Crystal & Symmetry & Theory & Formation enthalpy [eV/atom] \\
\hline
MgCd(AsO₄)F & C2/c & r2SCAN & -2.1 \\
CeInTe2 & R-3m & r2SCAN+rVV10 & -1.1 \\
Ga₂SBr₂ & P2₁/m & r2SCAN+rVV10 & -0.7 \\
TaNbGaC & P6̄m2 & r2SCAN & -0.6 \\
LaNiZn₂ & R3m & r2SCAN & -0.3 \\
Ag₆CuCl₁₂ & P1̄ & r2SCAN+U+rVV10 & -0.6 \\
Li₂NpSbTe₄ & P2/m & r2SCAN+rVV10 & -0.9 \\
Y₄C₂BiS & P6̄m2 & r2SCAN & -1.1 \\
Nd(HCO₂)₃ & R3m & r2SCAN & -1.5 \\
Ag₂Zn₄Al₃ & C2/m & r2SCAN & 0.0 \\
CsCrP₂Se₃S₄ & C2 & r2SCAN+rVV10 & -0.7 \\
3R-Pr₂Ni₇ & - & r2SCAN & -0.2 \\
TiCo₄Zn & F4̄3m & r2SCAN & -0.1 \\
Ba3Mg8Zn3 & Immm & r2SCAN & -0.1 \\
KTP-type RbTiO(AsO₄) & - & r2SCAN & -2.3 \\
Tl2MnPuCl8 & P-1 & r2SCAN+U & -1.7 \\
Ba2SrBi2 & Ibam & r2SCAN+rVV10 & -1.1 \\
ScMn4P2 & P42/mnm & r2SCAN & -0.7 \\
FrSbO(OH)₄ & P1̄ & r2SCAN & -1.4 \\
Fe₁₅Ge & Cmmm & r2SCAN & 0.0 \\
Na3Ca2SbO6 & Fddd & r2SCAN & -2.3 \\
Co₁₃Zn₃ & Amm2 & r2SCAN & 0.0 \\
Rb₂LiScBr₆ & Fm3̄m & r2SCAN+rVV10 & -2.0 \\
C₉H₄N₃OSTl & P2₁/c & r2SCAN+rVV10 & 0.1 \\